Ta4N5 (100) on a CrB (010) substrate / r²SCAN+rVV10 / work of separation W_sep: 4.25 J/m² / shortest interatomic distance across the interface: 1.94 Å / contact potential difference (CPD): -0.77 eV
Ru (10-10) on a Ba2ZnO3 (001) substrate / r²SCAN+rVV10 (remark: this method failed a lab check: work of separation) / work of separation W_sep: 1.50 J/m²
ZrRu (100) on a RuIn3 (100) substrate / r²SCAN+rVV10 (remark: this method failed a lab check: work of separation) / work of separation W_sep: 3.47 J/m²
CuZn (110)/Ni2B (101) (CuAl2 type) interface / r²SCAN+rVV10 / work of separation W_sep: 3.67 J/m² / work of adhesion (lesser of the work of separation and twice the metal surface energy): 3.23 J/m² / contact angle (CA): 0 deg / vertical distance across the interface: 1.72 Å
Ni(001) on Sn-ended CaSnO3(010) (orthorhombic perovskite structure) / r²SCAN+rVV10 (remark: this method failed a lab check: a work of adhesion's change between two substrates) / work of separation W_sep: 2.36 J/m² / work of adhesion (lesser of the work of separation and twice the metal surface energy): 2.36 J/m² / contact angle (CA): 101 deg
Mo3Si (110) on a SrGa4 (101) substrate / r²SCAN+rVV10 / work of separation W_sep: 3.88 J/m² / shortest interatomic distance across the interface: 2.55 Å / contact potential difference (CPD): -0.50 eV
Pnnm Ti2Se(100) on P213 RhSi(110) / r²SCAN+rVV10 / work of separation W_sep: 3.17 J/m² / shortest interatomic distance across the interface: 2.41 Å / contact potential difference (CPD): -1.24 eV
Ta3I7 (110) on a Sr2PdO3 (001) substrate / r²SCAN+rVV10 / work of separation W_sep: 0.23 J/m² / shortest interatomic distance across the interface: 2.94 Å / dipole potential step across the interface: 1.97 eV
V (110)/TaSi2 (11−21) (C40 type) interface / r²SCAN+rVV10 (remark: this method failed its lab check) / work of separation W_sep: 4.88 J/m² / work of adhesion (lesser of the work of separation and twice the metal surface energy): 4.88 J/m² / contact angle (CA): 48 deg
Fm-3m CoSi2(111) on P-3m1 CaMg2As2(0001) / r²SCAN+rVV10 (remark: this method failed a lab check: work of separation) / work of separation W_sep: 1.39 J/m²
cubic TaN (100) on a HgCdO2 (010) substrate / r²SCAN+rVV10 (remark: this method failed a lab check: work of separation) / work of separation W_sep: 3.27 J/m²
Pnma MoO3(100) on Pnnm CaCl2(110) / r²SCAN+rVV10 / work of separation W_sep: 0.30 J/m² / shortest interatomic distance across the interface: 2.45 Å / dipole potential step across the interface: -0.57 eV
SiC2N4 (110) on an AlGaAs2 (100) [zincblende (110)] substrate / r²SCAN+rVV10 / work of separation W_sep: 0.85 J/m² / shortest interatomic distance across the interface: 1.90 Å / dipole potential step across the interface: 1.11 eV
Si2CN4 (100) on an InAs (110) substrate / r²SCAN+rVV10 / work of separation W_sep: 0.78 J/m² / shortest interatomic distance across the interface: 1.89 Å / dipole potential step across the interface: 0.97 eV
Pt (001)/C (0001) (graphite structure) interface / r²SCAN+rVV10 (remark: this method failed its lab check) / work of separation W_sep: 0.58 J/m² / work of adhesion (lesser of the work of separation and twice the metal surface energy): 0.58 J/m² / contact angle (CA): 140 deg [observed: Pt on C (graphite): work of adhesion = 1.83 J/m² (2073 K, liquid metal, contact angle)]
Rb2Se3 (010) on a tetragonal PbTiO3 (100) substrate / r²SCAN+rVV10 / work of separation W_sep: 0.79 J/m² / shortest interatomic distance across the interface: 2.73 Å / dipole potential step across the interface: -1.67 eV
Sr2Nb2O7 (010) on an InGaAs2 (100) [zincblende (110)] substrate / r²SCAN+rVV10 / work of separation W_sep: 0.80 J/m² / shortest interatomic distance across the interface: 2.32 Å / dipole potential step across the interface: -1.44 eV
NbSb2 (20-1) on an AgAlTe2 (110) substrate / r²SCAN+rVV10 (remark: this method failed a lab check: work of separation) / work of separation W_sep: 0.63 J/m²
Sr4As2O (001) on an YPtSb (100) substrate / r²SCAN+rVV10 / work of separation W_sep: 1.36 J/m² / shortest interatomic distance across the interface: 2.80 Å / dipole potential step across the interface: -1.89 eV
Pna21 BiInO3(010) on Pbcn CaB2O4(001) / r²SCAN+rVV10 / work of separation W_sep: 0.76 J/m² / shortest interatomic distance across the interface: 2.11 Å / dipole potential step across the interface: 0.60 eV
CoSi (110) on a CaAg (111) substrate / r²SCAN+rVV10 / work of separation W_sep: 2.12 J/m² / shortest interatomic distance across the interface: 2.47 Å / contact potential difference (CPD): 1.92 eV
Ir3Si (101) on a NbRh3 (111) substrate / r²SCAN+rVV10 / work of separation W_sep: 5.55 J/m² / shortest interatomic distance across the interface: 2.54 Å / contact potential difference (CPD): 0.05 eV
SrF2 (111) on a BeSe (110) substrate / r²SCAN+rVV10 / work of separation W_sep: 0.92 J/m² / shortest interatomic distance across the interface: 1.53 Å / dipole potential step across the interface: -1.87 eV
ThO2 (111) on a LaSF (001) substrate / r²SCAN+rVV10 / work of separation W_sep: 0.56 J/m² / shortest interatomic distance across the interface: 2.27 Å / dipole potential step across the interface: -1.11 eV
LaAsTe (001) on a MgGeO3 (110) substrate / r²SCAN+rVV10 / work of separation W_sep: 0.73 J/m² / shortest interatomic distance across the interface: 2.42 Å / dipole potential step across the interface: 0.20 eV
ferroelectric orthorhombic ZrO2 (100) on a Bi2Se3 (0001) substrate / r²SCAN+rVV10 / work of separation W_sep: 0.17 J/m² / shortest interatomic distance across the interface: 2.95 Å / dipole potential step across the interface: 0.22 eV
Ag (111)/TiSi (001) (FeB type) interface / r²SCAN+rVV10 / work of separation W_sep: 2.10 J/m² / work of adhesion (lesser of the work of separation and twice the metal surface energy): 2.10 J/m² / contact angle (CA): 46 deg / vertical distance across the interface: 2.07 Å
NiSi2 (111) on a Bi2Ti4O11 (20-1) substrate / r²SCAN+rVV10 (remark: this method failed a lab check: work of separation) / work of separation W_sep: 1.02 J/m²
C2/c SrSiO3(10-1) on I41/amd YVO4(100) / r²SCAN+rVV10 / work of separation W_sep: 1.08 J/m² / shortest interatomic distance across the interface: 2.23 Å / dipole potential step across the interface: -0.39 eV
hexagonal NbN (10-11) on a Ga (100) substrate / r²SCAN+rVV10 / work of separation W_sep: 2.84 J/m² / shortest interatomic distance across the interface: 2.72 Å / contact potential difference (CPD): -0.83 eV
P-3m1 SiTe2(01-11) on Fm-3m CaO(100) / r²SCAN+rVV10 (remark: this method failed a lab check: work of separation) / work of separation W_sep: 0.26 J/m²
Ir (111)/BAs (110) (zinc blende type) interface / r²SCAN+rVV10 (remark: this method failed its lab check) / work of separation W_sep: 3.01 J/m² / work of adhesion (lesser of the work of separation and twice the metal surface energy): 3.01 J/m² / contact angle (CA): 88 deg